Computed values

Q: What does LDA give for WS$_2$ (P4$_2$/mnm) (with the lattice vectors of SnS$_2$)?
A: The density of states N(E) averaged over approximately E$_F$ ± 0.2 eV is 1.412 states/eV per atom.

Task: estimate the revPBE result for NbW2Mo3 (Cmm2) (-3% biaxial strain in the (010) plane).
Answer: density of states N(E) averaged over approximately E$_F$ ± 0.2 eV 0.510 states/eV per atom

Q: What does PBE give for TaK$_2$Cl$_6$ (Fm-3m) (under an applied pressure of 0.5 GPa)?
A: The density of states N(E) averaged over approximately E$_F$ ± 0.2 eV is 0.771 states/eV per atom.

Q: What does PBE give for HfTiCN (P4/mmm)?
A: The density of states N(E) averaged over approximately E$_F$ ± 0.2 eV is 0.309 states/eV per atom and the mean Fermi velocity ⟨v$_F$⟩ is 6.454 10⁵ m/s.

Task: estimate the r²SCAN+rVV10 result for In$_3$Ag (Immm).
Answer: density of states N(E) averaged over approximately E$_F$ ± 0.2 eV 0.368 states/eV per atom

Task: estimate the LDA result for Ni$_8$CN (P4/mmm) (ferromagnetically ordered).
Answer: density of states N(E) averaged over approximately E$_F$ ± 0.2 eV 1.608 states/eV per atom, spin polarisation of the electronic states near the Fermi level -34.94 % and highest spin moment of any atom 0.588 μ_B

Q: What does LDA give for TaVN$_2$ (P-3m1)?
A: The density of states N(E) averaged over approximately E$_F$ ± 0.2 eV is 0.419 states/eV per atom, the mean Fermi velocity ⟨v$_F$⟩ is 2.917 10⁵ m/s, the G$_{VRH}$ is 230.9 GPa, the Hill Young's modulus E$_H$ is 572.3 GPa, the elastic modulus C$_{11}$ is 569.0 GPa and the elastic modulus C$_{12}$ is 256.6 GPa.

Task: estimate the PBEsol result for AgSn3 (P-6m2).
Answer: density of states N(E) averaged over approximately E$_F$ ± 0.2 eV 0.469 states/eV per atom and mean Fermi velocity ⟨v$_F$⟩ 9.535 10⁵ m/s

Q: What does PBE give for Li4PdCdAl2 (R3m)?
A: The density of states N(E) averaged over approximately E$_F$ ± 0.2 eV is 0.335 states/eV per atom.

Q: What does PBE give for ordered Hf$_{0.4}$Ti$_{0.6}$N (R-3m)?
A: The density of states N(E) averaged over approximately E$_F$ ± 0.2 eV is 0.374 states/eV per atom.

Task: estimate the WC result for FeB-type NiY.
Answer: density of states N(E) averaged over approximately E$_F$ ± 0.2 eV 0.754 states/eV per atom

Q: What does PBEsol give for Sn$_9$C (Cm)?
A: The density of states N(E) averaged over approximately E$_F$ ± 0.2 eV is 0.147 states/eV per atom.

Task: estimate the r2SCAN result for CoPt$_3$SiGe$_3$ (Pm).
Answer: density of states N(E) averaged over approximately E$_F$ ± 0.2 eV 0.304 states/eV per atom

Q: What does PBE give for Hf$_2$CN (R-3m) (+1% (0001) biaxial strain)?
A: The density of states N(E) averaged over approximately E$_F$ ± 0.2 eV is 0.216 states/eV per atom and the mean Fermi velocity ⟨v$_F$⟩ is 9.157 10⁵ m/s.

Q: What does LDA give for CuCo2Ni (P4/mmm)?
A: The density of states N(E) averaged over approximately E$_F$ ± 0.2 eV is 1.375 states/eV per atom, the mean Fermi velocity ⟨v$_F$⟩ is 2.408 10⁵ m/s, the spin polarisation of the electronic states near the Fermi level is -72.80 % and the highest spin moment of any atom is 1.606 μ_B.

Task: estimate the LDA result for ZrSi$_3$C$_2$Ge$_2$ (P3m1) (under an applied pressure of 10 GPa).
Answer: density of states N(E) averaged over approximately E$_F$ ± 0.2 eV 0.310 states/eV per atom

Q: What does optB88-vdW give for Sn$_4$As$_3$ (R-3m) (+3.6% [1-100] uniaxial strain, lateral dimensions fixed) (remark: doubtful)?
A: The density of states N(E) averaged over approximately E$_F$ ± 0.2 eV is 0.398 states/eV per atom.

Task: estimate the SCAN result for ordered Ta$_{0.5}$Nb$_{1.5}$CN (I4/mmm) (-1.5% biaxial strain in (001), no Poisson relaxation).
Answer: density of states N(E) averaged over approximately E$_F$ ± 0.2 eV 0.384 states/eV per atom

Task: estimate the LDA result for TaSc (P4/mmm).
Answer: density of states N(E) averaged over approximately E$_F$ ± 0.2 eV 1.311 states/eV per atom

Task: estimate the WC result for SnAu$_2$Ag (Pmm2) (+3.6% strain applied along the [010] axis).
Answer: density of states N(E) averaged over approximately E$_F$ ± 0.2 eV 0.294 states/eV per atom

Q: What does GFN1-xTB (tight binding) give for ordered Sn$_{0.125}$Si$_{0.375}$Ge$_{0.5}$ (R3m) (-3.6% biaxial strain in (10-10), no Poisson relaxation)?
A: The density of states N(E) averaged over approximately E$_F$ ± 0.2 eV is 0.080 states/eV per atom, the strain energy per atom is 36.21 meV per atom and the average in-plane normal stress (+ tensile, − compressive) is -7.048 GPa.

Task: estimate the r2SCAN result for SnCdSeTe (P3m1) (with the lattice vectors of CdZnSeTe).
Answer: density of states N(E) averaged over approximately E$_F$ ± 0.2 eV 0.161 states/eV per atom and mean Fermi velocity ⟨v$_F$⟩ 4.775 10⁵ m/s

Task: estimate the PBEsol result for BaMn2SnO6 (P4/mmm) (at 1.5 GPa).
Answer: density of states N(E) averaged over approximately E$_F$ ± 0.2 eV 0.236 states/eV per atom, spin polarisation of the electronic states near the Fermi level 79.15 % and highest spin moment of any atom 2.868 μ_B

Task: estimate the PBEsol result for cubic Laves phase Ir$_2$Th.
Answer: density of states N(E) averaged over approximately E$_F$ ± 0.2 eV 0.947 states/eV per atom, G$_{VRH}$ 86.52 GPa, Hill Young's modulus E$_H$ 230.1 GPa, elastic modulus C$_{11}$ 307.1 GPa, elastic modulus C$_{12}$ 183.8 GPa and elastic modulus C$_{44}$ 108.6 GPa

Task: estimate the PBE result for a sheet of WZrS4 (on the lattice of WMoS4).
Answer: density of states N(E) averaged over approximately E$_F$ ± 0.2 eV 0.516 states/eV per atom

Task: estimate the r2SCAN result for bcc Sb.
Answer: density of states N(E) averaged over approximately E$_F$ ± 0.2 eV 0.592 states/eV per atom

Task: estimate the SCAN result for TaZrSi$_2$ (R-3m).
Answer: density of states N(E) averaged over approximately E$_F$ ± 0.2 eV 0.556 states/eV per atom and mean Fermi velocity ⟨v$_F$⟩ 4.492 10⁵ m/s

Task: estimate the LDA result for IrTe2 (C2/m).
Answer: density of states N(E) averaged over approximately E$_F$ ± 0.2 eV 0.194 states/eV per atom

Q: What does RPBE give for NbTa$_2$P$_3$ (P-62m)?
A: The density of states N(E) averaged over approximately E$_F$ ± 0.2 eV is 0.356 states/eV per atom.

Q: What does PBE give for NiPtGeSi (Pmn2$_1$) (+2% strain applied along the [010] axis)?
A: The density of states N(E) averaged over approximately E$_F$ ± 0.2 eV is 0.314 states/eV per atom, the strain energy per atom is 1.691 meV per atom and the uniaxial stress σ (positive in tension) is 2.094 GPa.

Q: What does PBEsol give for ordered NiGe$_{0.25}$Si$_{0.75}$ (Pm) ([001]–[100] shear strain: +3.6%)?
A: The density of states N(E) averaged over approximately E$_F$ ± 0.2 eV is 0.277 states/eV per atom, the strain energy per atom is 6.741 meV per atom and the shear stress component is 4.928 GPa.

Task: estimate the r2SCAN result for Fe$_3$CrSi$_4$ (R3).
Answer: density of states N(E) averaged over approximately E$_F$ ± 0.2 eV 0.610 states/eV per atom, spin polarisation of the electronic states near the Fermi level -44.49 % and highest spin moment of any atom 1.618 μ_B